With PBEsol, we obtain for a neutral Ti vacancy (site 4 of 5) in monoclinic ordered Hf0.375Ti0.625Si (space group Pm, monoclinic) (32-atom cell, from the pure elements) a defect formation energy of 3.54 eV.
Calculations on a rhombohedral KBiSTe(11-20) slab (space group R3m, rhombohedral) (4.3 Å film) with LDA (remark: doubtful: it includes the strain energy of another functional's geometry) yield a surface energy σ of 0.37 J/m².